formula	space group	case	lab value	functional	result
Ge2 S1 Se3	C2	biaxial ε_∥ = +2%, (100) plane	-	PBEsol	theoretical energy gap 1.75 eV
As4 Gd3 Ir1 Na3	P6_3mc	-	-	PBE+U	cell volume per atom 24.0 Å³ per atom
M'-LuTaO4	P2/c	at 5 GPa	-	HSE06@PBE	theoretical E_g (direct) 6.284 eV
Ag1 La1	Pm-3m	-	a = 3.814 Å (CsCl type, polycrystal, 298 K, X-ray diffraction)	PBEsol	volumetric mass density 7.739 g/cm3; average nearest-neighbour interatomic distance 3.252 Å; cell parameter a 3.755 Å; avg. NN distance at the Ag site (8 neighbors) 3.252 Å
Al1 As4 Ga4 Sb1	Imm2	-3.6% uniaxial strain parallel to [001]	-	PET-MAD-S 1.6 (machine-learned potential)	strain energy per atom 6.727 meV per atom; uniaxial stress (tension positive) -2.412 GPa
Ir2NiSi6	I4/mmm	-	-	r2SCAN	average DOS within approximately ±0.2 eV of the Fermi level 0.254 states/eV per atom
L12 NaPb3	-	-	-	r2SCAN	average DOS within approximately ±0.2 eV of the Fermi level 0.483 states/eV per atom
CdI2-type HfSe2	-	-	band gap = 1.13 eV (CdI2 type, indirect, optical absorption)	PBE+D3(BJ)	theoretical energy gap 0.24 eV